Computed values

amorphous In-Ga oxide (In:Ga = 1:5), O atom (bonded to 3 Ga; 3.85 Å from the defect) at an O vacancy (charge 0; the missing O was bonded to 3 Ga; nearest metals Ga at 1.5 Å, Ga at 2.0 Å, Ga at 2.1 Å, In at 3.5 Å and Ga at 3.7 Å)
functional: r2SCAN
remark: such values missed their lab check; a learned potential made the glass
C_Q(¹⁷O): 5.87 MHz
electric field gradient asymmetry parameter: 0.20

a-Ga-Zn-O (cation ratio Ga:Zn = 1:2), O atom (bonded to 2 Ga and 2 Zn; 2.85 Å from the defect) at an O vacancy holding two H (charge +2; as one H on metal and a hydroxyl; the missing O was bonded to 2 Ga and 1 Zn; nearest metals Ga at 1.9 Å, Ga at 1.9 Å, Ga at 2.9 Å, Zn at 3.0 Å and Zn at 3.3 Å)
functional: r2SCAN
remark: such values missed their lab check; a learned potential made the glass
C_Q(¹⁷O): -1.69 MHz
electric field gradient asymmetry parameter: 0.82

amorphous In-Zn oxide (In:Zn = 1:3), O atom (bonded to 1 In and 3 Zn; 3.94 Å from the defect) at an O vacancy (charge 0; the missing O was bonded to 2 In and 2 Zn; nearest metals In at 1.5 Å, In at 2.0 Å, Zn at 2.5 Å, Zn at 2.9 Å and Zn at 3.0 Å)
functional: r2SCAN
remark: such values missed their lab check; a learned potential made the glass; includes a lasting rearrangement of the glass
C_Q(¹⁷O): 3.60 MHz
electric field gradient asymmetry parameter: 0.57

non-crystalline In–Ga–Zn oxide with [In]:[Ga]:[Zn] = 3:1:2, O atom (bonded to 1 Ga and 2 Zn; 3.00 Å from the defect) at an O vacancy with one H 4.0 Å away (charge -1; as H on metal; the missing O was bonded to 2 In and 2 Zn; the metals nearest to the vacant site are In at 1.3 Å, In at 1.7 Å, In at 2.8 Å, Zn at 3.8 Å and Ga at 3.8 Å)
functional: r2SCAN
remark: such values missed their lab check; a learned potential made the glass; metals trap two of the electrons, and in HSE06 such forms are almost never as stable as charge +1; the sign means little, as η is near 1
C_Q(¹⁷O): 4.63 MHz
electric field gradient asymmetry parameter: 0.95

a-Ga-Zn-O (cation ratio Ga:Zn = 5:1), O atom (bonded to 3 Ga at 1.87 to 1.98 Å), quenched, defect-free, sample ID 4
functional: LAK on r2SCAN geometries
remark: such values missed their lab check; a learned potential made the glass
C_Q(¹⁷O): 4.86 MHz

a-Ga-Zn-O (cation ratio Ga:Zn = 2:1), O atom (bonded to 2 Ga and 1 Zn; 3.17 Å from the defect) at an O vacancy (charge 0; the missing O was bonded to 2 Ga and 1 Zn; nearest metals Zn at 1.5 Å, Ga at 1.6 Å, Ga at 1.8 Å, Ga at 3.1 Å and Ga at 3.3 Å)
functional: r2SCAN
remark: such values missed their lab check; a learned potential made the glass
C_Q(¹⁷O): 5.24 MHz
electric field gradient asymmetry parameter: 0.66

a-In-Ga-O (cation ratio In:Ga = 1:2), O atom (bonded to 1 In and 2 Ga; 2.69 Å from the defect) at an O vacancy holding one H (charge +1; as H on metal; the missing O was bonded to 3 Ga; nearest metals Ga at 1.9 Å, Ga at 1.9 Å, Ga at 2.6 Å, In at 3.2 Å and Ga at 3.3 Å)
functional: r2SCAN
remark: such values missed their lab check; a learned potential made the glass
C_Q(¹⁷O): 5.61 MHz
electric field gradient asymmetry parameter: 0.42

amorphous Ga2O3, O atom (bonded to 3 Ga at 1.80 to 1.94 Å), defect-free, quenched sample 7
functional: r2SCAN with semicore states
remark: such values missed their lab check; a learned potential made the glass; the sign means little, as η is near 1
C_Q(¹⁷O): -5.12 MHz

non-crystalline In–Ga–Zn oxide with [In]:[Ga]:[Zn] = 3:1:1, O atom (bonded to 1 In and 2 Zn at 1.84 to 2.09 Å), quenched, defect-free, sample ID 5
functional: r2SCAN with semicore states
remark: such values missed their lab check; a learned potential made the glass
C_Q(¹⁷O): 4.21 MHz

amorphous In-Ga-Zn oxide (In:Ga:Zn = 1:3:6), O atom (bonded to 2 Ga and 1 Zn; 2.48 Å from the defect) at an O vacancy (charge 0; the missing O was bonded to 1 Ga and 3 Zn; nearest metals Ga at 1.4 Å, Zn at 1.7 Å, Zn at 1.8 Å, Zn at 2.5 Å and Zn at 3.5 Å)
functional: r2SCAN
remark: such values missed their lab check; a learned potential made the glass
C_Q(¹⁷O): 4.99 MHz
electric field gradient asymmetry parameter: 0.63

a-In-Zn-O (cation ratio In:Zn = 2:1), O atom (bonded to 2 In and 2 Zn; 2.05 Å from the defect) at interstitial H (charge -1; as a hydroxyl; nearest metals Zn at 2.3 Å, Zn at 2.4 Å, Zn at 2.7 Å, In at 2.7 Å and In at 3.0 Å)
functional: r2SCAN
remark: such values missed their lab check; a learned potential made the glass; it may ionize in a larger cell; metals trap two of the electrons, and in HSE06 such forms are almost never as stable as charge +1; the sign means little, as η is near 1
C_Q(¹⁷O): -2.00 MHz
electric field gradient asymmetry parameter: 0.92

non-crystalline In–Ga–Zn oxide with [In]:[Ga]:[Zn] = 3:2:1, O atom (bonded to 1 In, 1 Ga and 1 Zn at 1.91 to 2.22 Å), quenched, defect-free, sample ID 6
functional: r2SCAN with semicore states
remark: such values missed their lab check; a learned potential made the glass
C_Q(¹⁷O): 3.99 MHz